Task: estimate the r2SCAN ΔSCF on r2SCAN+rVV10 geometries result for a surface Si atom (bonded to H and 3 N; 0.2 Å below the adsorbate-free surface's top heavy atom) beside reacted SiH3(NMe2) (split into C2H8NSi (on N and Si) and H (on Si)) on bare β-Si3N4 (0001) surface (coverage 0.67 per nm²) (remark: its lab check passed, but had no case like this; the surface is metastable, as it has a lower form; other products may be lower).
Answer: Si 2p3/2 core ionization energy (relative to the vacuum level of the surface with no adsorbate, calibrated using one experimental peak) 107.20 eV, Si 2p3/2 core-level shift with respect to the substrate line 0.39 eV, initial-state term of ΔEB(Si 2p3/2) relative to the substrate line 0.27 eV and relaxation contribution to the Si 2p3/2 chemical shift with respect to the substrate peak 0.12 eV

Task: estimate the r2SCAN ΔSCF on r2SCAN+rVV10 geometries result for a surface Si atom (bonded to 3 Ge, and to C of the adsorbate; 0.4 Å below the adsorbate-free surface's top heavy atom) beside reacted GaEt3 (split into C4H10Ga (on Ge) and C2H5 (on Si)) on p(2×2) asymmetric-dimer phase of clean Si0.5Ge0.5(100) (coverage 0.82 per nm²) (remark: its lab check passed, but had no case like this; one random arrangement of the alloy; other products may be lower).
Answer: Si 2p3/2 core ionization energy (relative to the vacuum level of the surface with no adsorbate, calibrated using one experimental peak) 104.24 eV, Si 2p3/2 core-level shift with respect to the substrate line 0.03 eV, initial-state term of ΔEB(Si 2p3/2) relative to the substrate line -0.12 eV and relaxation contribution to the Si 2p3/2 chemical shift with respect to the substrate peak 0.15 eV

Task: estimate the HSE06 ΔSCF on r2SCAN+rVV10 geometries result for a Si atom (in Cl3Si; bonded to 3 Cl, and to Si of the surface) of reacted SiCl4 (split into Cl3Si (on Si) and Cl (on Si)) on adsorbate-free Si(111) (2×2) surface with adatoms and rest atoms (coverage 0.65 per nm²) (remark: its lab check passed, but had no case like this; the real surface's full reconstruction is left out; other products may be lower).
Answer: Si 2p3/2 core ionization energy (relative to the vacuum level of the surface with no adsorbate, calibrated using one experimental peak) 107.34 eV and Si 2p3/2 core-level shift with respect to the substrate line 3.23 eV

Q: What does r2SCAN ΔSCF on r2SCAN+rVV10 geometries give for a Si atom (in C3H9Si; bonded to 3 C, and to O of the surface) of reacted SiHMe3 (split into C3H9Si (on Hf and O) and H (on Hf)) on bare, unpassivated (001) surface of the monoclinic polymorph of HfO2 (coverage 0.95 per nm²) (remark: its lab check passed, but had no case like this; the surface is metastable, as it has a lower form; other products may be lower)?
A: The Si 2p3/2 core ionization energy (relative to the vacuum level of the surface with no adsorbate, calibrated using one experimental peak) is 106.56 eV.

Task: estimate the r2SCAN ΔSCF on r2SCAN+rVV10 geometries result for a surface Si atom (bonded to 4 O, and to N of the adsorbate; 1.4 Å below the adsorbate-free surface's top heavy atom) beside intact adsorbed SiH2(NHtBu)2 on dried non-crystalline SiO2 with strained, surface-exposed Si and free OH at an areal density of 1.4 nm⁻² (coverage 0.69 per nm²) (remark: its lab check passed, but had no case like this; one small patch, and a learned potential made the glass; the surface is metastable, as it has a lower form).
Answer: Si 2p3/2 core ionization energy (relative to the vacuum level of the surface with no adsorbate, calibrated using one experimental peak) 109.19 eV, Si 2p3/2 core-level shift with respect to the substrate line 0.38 eV, initial-state term of ΔEB(Si 2p3/2) relative to the substrate line 0.82 eV and relaxation contribution to the Si 2p3/2 chemical shift with respect to the substrate peak -0.44 eV

Task: estimate the r2SCAN ΔSCF on r2SCAN+rVV10 geometries result for a Si atom (in Cl3Si; bonded to 3 Cl, and to As of the surface) of the adsorbed product of the step Si2Cl6 → SiCl3* + SiCl3* (SiCl3 = trichlorosilyl) on clean GaAs(110) slab (coverage 0.74 per nm²) (remark: its lab check passed, but had no case like this; the product may have lower forms).
Answer: Si 2p3/2 core ionization energy (relative to the vacuum level of the surface with no adsorbate, calibrated using one experimental peak) 107.84 eV